DFT results

DFT (PBE) run on ordered HgS₀.₅Se₀.₅ (P3m1, #156) finished: mass per unit volume = 7.359 g/cc, average nearest-neighbor distance = 2.638 Å, unit-cell edge length a = 4.336 Å, lattice parameter c = 14.20 Å, mean bond length between the Hg site and its 4 nearest neighbours = 2.659 Å